Computed values

* orthorhombic Mg3SSe2 (#71), under biaxial strain of +2% in the (001) plane: SOGGA11 volume 20 A^3/atom
* trigonal SiGe4C (#156), at 3 GPa: hybrid DFT (HSE06) near-Fermi-level density of states (DOS, window half-width ≈ 0.2 eV) 0.055 states/eV per atom
* rhombohedral Zn3In2O6 (#160), under biaxial strain of +3% in the (0001) plane: HLE17 calculated band gap 1.8 eV [experiment: unstrained Zn3In2O6 (lamellar, wurtzite-type ZnO slabs interspersed with InO3 lamella, R-3m): band gap = 2.6 eV]
* tetragonal AgInTe2 (#115): PET-OMat-S (machine-learned potential) lattice thermal conductivity at 300 K, averaged over x, y and z 2.400 W m⁻¹ K⁻¹, κ_lat ⊥ c at 300 K 2.540 W m⁻¹ K⁻¹, lattice contribution to the c-axis thermal conductivity at 300 K 2.120 W m⁻¹ K⁻¹, average lattice thermal conductivity of the isotopically pure crystal at 300 K 2.409 W m⁻¹ K⁻¹ [experiment: AgInTe2 (chalcopyrite, I-42d): thermal conductivity = 0.015 W/(cm K), or 1.5 W/(m K), thermal conductivity = 1.55 W/(m K)]
* tetragonal Zn3CoN (#123), +2% axial strain along [001] at fixed cross-section: DFT-LDA net spin moment 0.1 Bohr magnetons per atom
* tetragonal Nb2MoCu (#123): DFT (PBEsol) calculated band gap 0.0 eV
* trigonal DyMn2O6 (#162): DFT (PBEsol) largest atomic spin magnetic moment 4.986 Bohr magnetons
* tetragonal MoVSi (#129): DFT (PBEsol) (remark: without LO-TO splitting) maximum zone-center phonon frequency (no LO-TO splitting) 419 cm⁻¹
* ScCuSi (P63/mmc): hybrid DFT (HSE06) c33 127.9 GPa, c44 75.54 GPa, Poisson's ratio νH in the Hill approximation 0.221, polycrystalline P-wave velocity 6.636 km s⁻¹, aggregate shear-wave velocity VS 3.970 km s⁻¹, elastic Debye temperature θD 518.9 K
* Sr3Al2As4 (C2/c), at 1.5 GPa: r2SCAN+D3(BJ) (remark: without LO-TO splitting) maximum zone-center phonon frequency (no LO-TO splitting) 363 cm⁻¹
* tetragonal BaInAu2Zn (#119): MACE-MPA-0 (machine-learned potential) ΔHf -0.5 eV per atom
* cubic MnRu2Bi (#225), in the MnRu2Sb lattice: hybrid DFT (HSE06) lowest Γ-point phonon frequency excluding acoustic modes (imaginary reported as negative) 197.1 cm⁻¹
* tetragonal SrLa2S2F4 (#139), under biaxial strain of -0.5% in the (001) plane: DFT (PBEsol) (remark: without LO-TO splitting) maximum zone-center phonon frequency (no LO-TO splitting) 379 cm⁻¹
* rhombohedral ZnSiO3 (#161): hybrid DFT (HSE06) ΔHf -2.2 eV per atom [experiment: ZnSiO3 (phase not stated): formation enthalpy = -294.6 kcal/mol (298 K)]
* monoclinic Y2InCu3O6 (#12): r2SCAN+D3(BJ)-ATM average electronic part of the relative permittivity 4.774, static refractive index n(0) averaged over directions 2.185
* Sc3Cu2Al (P4/mmm): DFT (PBEsol) volume 17 A^3/atom
* rhombohedral LiLaTe2 (#166): r2SCAN+D3(BJ) calculated band gap 1.4 eV
* tetragonal SrRuIrAs2 (#119), in the BaRuIrAs2 lattice: OFR2 near-Fermi-level density of states (DOS, window half-width ≈ 0.2 eV) 0.393 states/eV per atom
* monoclinic Nb4C2SeSTe2 (#8), under biaxial strain of +1% in the (100) plane: rVV10 (remark: without LO-TO splitting) maximum zone-center phonon frequency (no LO-TO splitting) 547 cm⁻¹
* orthorhombic Ga3PAs2 (#36), in the Al3PAs2 lattice: DFT-LDA calculated band gap 0.6 eV
* cubic MgSc2Zn (#225): BLYP c44 48.87 GPa, Poisson's ratio νH in the Hill approximation 0.280, polycrystalline P-wave velocity 5.168 km s⁻¹, aggregate shear-wave velocity VS 2.858 km s⁻¹, elastic Debye temperature θD 342.2 K
* Sc2AsPSe8 (C2): rVV10 incompressibility 32 GPa
* hexagonal TaAlB4 (#191): hybrid DFT (HSE06) (remark: without LO-TO splitting) maximum zone-center phonon frequency (no LO-TO splitting) 999 cm⁻¹
* Si3GeO8 (P-4): DFT (r2SCAN) crystallographic density Dx 2.626 g/cm3, average nearest-neighbour interatomic distance 1.627 Å, a-axis lattice constant 4.930 Å, cell length c 7.412 Å, average bond length from Si to its 4 closest atoms 1.618 Å, average bond length from Ge to its 4 closest atoms 1.729 Å
* tetragonal MoNi3Al2 (#123): RPA@r2SCAN ΔHf -0.4 eV per atom
* hexagonal Zr4B2TeSe (#187): DFT (PBEsol) c33 258.7 GPa, c44 120.8 GPa, Poisson's ratio νH in the Hill approximation 0.226, polycrystalline P-wave velocity 6.084 km s⁻¹, aggregate shear-wave velocity VS 3.622 km s⁻¹, elastic Debye temperature θD 456.8 K
* BaAg2SiSe4 (I222): PET-OMat-S (machine-learned potential) ΔHf -0.8 eV per atom
* Cs2NiF5 (P4/mmm): DFT (PBEsol) ΔHf -2.3 eV per atom
* orthorhombic Rh2Sn3Pb (#42), at 6 GPa: DFT (r2SCAN) (remark: without LO-TO splitting) maximum zone-center phonon frequency (no LO-TO splitting) 238 cm⁻¹
* tetragonal Mo2SiP (#99): r2SCAN-L near-Fermi-level density of states (DOS, window half-width ≈ 0.2 eV) 0.373 states/eV per atom, ⟨vF⟩ 4.930 10⁵ m/s
* Fe2Ta2TeSe5 (Pm): HSE06+D3(BJ) (remark: not the ground state) net spin moment 0.6 Bohr magnetons per atom
* monoclinic MgCdZn3SSe4 (#8): hybrid DFT (HSE06) frequency of the highest optical mode at Γ in the computed cell 314.4 cm⁻¹, alloy formation enthalpy from the Cm parent compounds Mg2Zn3SSe4 and Cd2Zn3SSe4 5.606 meV per atom